* decomposition of surface-bound BCl3 to surface-bound BCl2 and Cl on Mo(321) with 23.4 coadsorbed B atoms per nm², 1.11 nm² of surface per periodic cell: harmonic transition-state theory on r²SCAN+rVV10//rev-vdW-DF2 (remark: the same calculation in rev-vdW-DF2 missed its lab check on clean surfaces' barriers; the surface itself rearranges; the layer rearranges into a lower form than its reference; an adsorbed state may be short-lived; the layer has a lower arrangement that the search missed; the saddle has no imaginary mode on a rigid slab; counts from the reactant's rearranged layer) log10 of the forward rate constant in s⁻¹ (200 °C) 12.3, log10 of the forward rate constant in s⁻¹ (300 °C) 12.4, log10 of the forward rate constant in s⁻¹ (400 °C) 12.4
* reaction Ru(cymene)(chd)* → Ru(cymene)* + chd* on Ru(0001) precovered with 0.6 cymene per nm², 1.59 nm² cell, chd: 1,3-cyclohexadiene, cymene: p-cymene: harmonic transition-state theory on RPBE//rev-vdW-DF2 (remark: DFT didn't follow the whole path; the saddle is mainly another motion than the bond's breaking; may be too fast, as any rise to the separated fragments isn't counted; the reactant is unbound in this method, so this means little) log10 of the forward rate constant in s⁻¹ (200 °C) -27.5, log10 of the forward rate constant in s⁻¹ (300 °C) -20.3, log10 of the forward rate constant in s⁻¹ (400 °C) -15.1
* dissociation of adsorbed HCOOH to adsorbed HCO and OH on the Rh(111) surface with CH2CHCH2 preadsorbed at a coverage of 3.0 nm⁻², 1.01 nm² of surface per periodic cell: harmonic transition-state theory on optB88-vdW//rev-vdW-DF2 (remark: the same calculation in rev-vdW-DF2 missed its lab check on clean surfaces' barriers) log10 of the forward rate constant in s⁻¹ (200 °C) 10.1, log10 of the forward rate constant in s⁻¹ (300 °C) 10.5, log10 of the forward rate constant in s⁻¹ (400 °C) 10.7, log10 of the backward rate constant in s⁻¹ (300 °C, per site at unit coverages) 8.8
* the reaction Ir(cyclo[CCHCHCHCH])(cod)* → Ir(cod)* + cyclo[CCHCHCHCH]* on Ir(111), cod: 1,5-cyclooctadiene: harmonic transition-state theory on RPBE//rev-vdW-DF2 (remark: the saddle has no imaginary mode on a rigid slab) log10 of the forward rate constant in s⁻¹ (200 °C) 8.7, log10 of the forward rate constant in s⁻¹ (300 °C) 9.6, log10 of the forward rate constant in s⁻¹ (400 °C) 10.1, log10 of the backward rate constant in s⁻¹ (300 °C, per site at unit coverages) 11.3
* RhH(PF3)4* ⟶ Rh(PF3)4* + H* at the Si-terminated (011) facet of RhSi (MnP structure type, lattice constants b < a < c): harmonic transition-state theory on RPBE//rev-vdW-DF2 (remark: the reactant is unbound in this method, so this means little) log10 of the forward rate constant in s⁻¹ (200 °C) 4.7, log10 of the forward rate constant in s⁻¹ (300 °C) 6.1, log10 of the forward rate constant in s⁻¹ (400 °C) 7.0
* reaction CH3C(CH2)CH2* → tmm* + H* on Mo/N-terminated β-Mo2N(001), tmm: trimethylenemethane: harmonic transition-state theory on r²SCAN+rVV10//rev-vdW-DF2 (remark: the same calculation in rev-vdW-DF2 missed its lab check on barriers) log10 of the forward rate constant in s⁻¹ (200 °C) 10.4, log10 of the forward rate constant in s⁻¹ (300 °C) 10.8, log10 of the forward rate constant in s⁻¹ (400 °C) 11.1
* elementary step CHCHCHO* + * → CHCHCH* + O* on Cu(111): harmonic transition-state theory on rev-vdW-DF2 (remark: this method missed its lab check on barriers) log10 of the forward rate constant in s⁻¹ (200 °C) -3.4, log10 of the forward rate constant in s⁻¹ (300 °C) -0.6, log10 of the forward rate constant in s⁻¹ (400 °C) 1.3, log10 of the backward rate constant in s⁻¹ (300 °C, per site at unit coverages) 5.4
* *CH2C(CH)CH2 → *CH2C(C)CH2 + *H on theta-CuAl2(001) (Al-terminated): harmonic transition-state theory on rev-vdW-DF2 (remark: this method missed its lab check on barriers; the surface itself rearranges) log10 of the forward rate constant in s⁻¹ (200 °C) -2.9, log10 of the forward rate constant in s⁻¹ (300 °C) 0.0, log10 of the forward rate constant in s⁻¹ (400 °C) 2.0, log10 of the backward rate constant in s⁻¹ (300 °C, per site at unit coverages) 2.8
* dissociation of adsorbed SiF2CH3 into adsorbed SiFCH3 and adsorbed F on the Si-terminated (021) surface of C49-TiSi2 (indexed with a < c < b): harmonic transition-state theory on r²SCAN+rVV10//rev-vdW-DF2 (remark: the same calculation in rev-vdW-DF2 missed its lab check on barriers) log10 of the forward rate constant in s⁻¹ (200 °C) 2.9, log10 of the forward rate constant in s⁻¹ (300 °C) 4.6, log10 of the forward rate constant in s⁻¹ (400 °C) 5.8, log10 of the backward rate constant in s⁻¹ (300 °C, per site at unit coverages) 5.6
* the reaction Ta(CH3OH)(CH3O)2(NH)* → Ta(CH3O)2(NH)* + CH3OH* on N-terminated ε-TaN(10-11): harmonic transition-state theory on RPBE//rev-vdW-DF2 log10 of the forward rate constant in s⁻¹ (200 °C) 10.5, log10 of the forward rate constant in s⁻¹ (300 °C) 11.1, log10 of the forward rate constant in s⁻¹ (400 °C) 11.6, log10 of the backward rate constant in s⁻¹ (300 °C, per site at unit coverages) 3.8